DFT results

Task: estimate the r2SCAN result for Ba₃Cu₂RuO₉ (P3̄m1) (for T = 300 K).
Answer: cubic forces at classical thermal displacements percent of harmonic 21, four phonon percent of heat carrying phonons scattering 17 and tunnelling percent of conductivity 23

Task: estimate the r2SCAN result for ordered Ge₀.₅Si₀.₅S₂ (I4̄) (for T = 300 K).
Answer: cubic forces at classical thermal displacements percent of harmonic 16, four phonon percent of heat carrying phonons scattering 10 and tunnelling percent of conductivity 1